With r²SCAN, we obtain for LaEu<sub>2</sub>Pt<sub>3</sub>Pb<sub>3</sub> intermetallic in Amm2, #38 a worst-axis ρ<sub>0λ</sub> of 42.3 ×10⁻¹⁶ Ω m². With r²SCAN, we obtain for Zr3Rh4 in R-3 a volume of 17.0 Å3/atom. With r²SCAN, we obtain for La<sub>2</sub>ZnSn intermetallic in Fm-3m, #225 a DOS at the Fermi level (SOC included) of 0.63 per eV per atom. Calculations on IO<sub>6</sub>Rb<sub>2</sub>Sc in R-3m, #166 with r²SCAN shifted to the HSE06 gap yield an E<sub>onset</sub> (direct absorption, α = 1/μm) of 4.32 eV, a theoretical absorption edge offset above E<sub>g</sub> of 0.62 eV, an E<sub>onset</sub> (direct absorption, α = 10/μm) of 4.65 eV, a 589 nm absorption coefficient due to k-conserving transitions of 0.00 per μm and an ideal solar conversion efficiency of a 0.5 micron thick PV cell without phonon-assisted absorption of 0.0 %.